Computed values

| formula | space group | system | functional | theoretical minimum direct band gap [eV] |
|---|---|---|---|---|
| Sb6SSe4Te4 | - | 2D form | LAK | 1.183 |
| Ga2TeS | Ima2 | +1.5% biaxial strain in the (001) plane | PBEsol | 0.159 |